Within r2SCAN+D3(BJ)-ATM, In₂ScGaN₄ (C2/m) is found to have a volume of 11.5 Å³/atom.
Within HSE06+D3(BJ), Sc2O2ClBr (Pmm2) is found to have a volume of 18.8 Å³/atom.
LiYPdSn (F-43m) was studied in DFT (LDA) (remark: without LO-TO splitting), where its highest zone-center phonon frequency equals 344 cm-1.
Within HISS, RuPbTeO₆ (P312) (+2% biaxial strain in the (0001) plane) is found to have a largest spin moment on one atom of 1.398 μB, an energy relative to the unstrained cell of 11.04 meV/atom and a mean in-plane stress, positive in tension of 6.238 GPa.
Within HSEsol, Ca2ZnNi2 (Immm) (+1.6% biaxial strain in the (100) plane) (remark: without LO-TO splitting) is found to have a highest zone-center phonon frequency of 217 cm-1.
Within r2SCAN+SOC, ZnRh₃Ca₂ (R3̄m) is found to have a density of states within about 0.2 eV of the Fermi level of 0.734 states/eV per atom.
cobalt monoboride (CoB) (Pnma) (+4.5% shear strain between [001] and [010]) was studied in PBEsol+DMFT, where its largest lasting moment of a d shell in the paramagnet equals 0.000 μB, its largest instantaneous moment of a d shell equals 1.405 μB and its mass enhancement of the quasiparticles equals 1.288.
Within DFT (r2SCAN), Al₂InN₃ (P3̄m1) (at 6 GPa) is found to have a lowest optical phonon at the zone centre (negative if imaginary) of 167.6 cm⁻¹, a mean lattice thermal conductivity at 300 K of 19.69 W/(m K), a lattice thermal conductivity across the c axis at 300 K of 20.96 W/(m K), a lattice thermal conductivity along the c axis at 300 K of 17.14 W/(m K) and a mean lattice thermal conductivity at 300 K with a single isotope of each element of 19.71 W/(m K).
HgTi₂Cl₄ (C2/m) (at 1 GPa) was studied in r2SCAN+D3(BJ) (remark: without LO-TO splitting), where its highest zone-center phonon frequency equals 405 cm-1.
Within hybrid DFT (HSE06), Ag2Al2SSe3 (C2) is found to have a calculated smallest direct gap of 2.512 eV.
Pd₇Fe₂ (Fmmm) was studied in hybrid DFT (HSE06), where its calculated band gap equals 0.00 eV.
Within PBEsol+D3(BJ), Al₃GaAsSb₃ (P3m1) (-1.2% uniaxial strain along [0001]) (remark: without LO-TO splitting) is found to have a highest zone-center phonon frequency of 365 cm-1.
Within DFT (r2SCAN), TaNb₂HfC₄ (P2/m) is found to have a phonon-limited resistivity at 300 K of 28.4 μΩ cm.
Within DFT (r2SCAN), ZrHf₂S₆ (Cm) (-1% uniaxial strain along [100]) is found to have an energy relative to the unstrained cell of 0.658 meV/atom and a uniaxial stress, positive in tension of -0.916 GPa.
Mg2Ge2PAs3 (C2) was studied in DFT (r2SCAN), where its mean distance from As to its 4 nearest neighbours equals 2.524 Å.
Sn2GeSi9 (P3m1) was studied in DFT (r2SCAN), where its lattice constant a equals 3.967 Å, its lattice constant c equals 19.81 Å, its density equals 3.462 g/cm³, its mean distance to the nearest neighbour equals 2.407 Å, its shortest distance from Sn to its first shell of neighbours equals 2.511 Å and its longest distance from Sn to its first shell of neighbours equals 2.602 Å.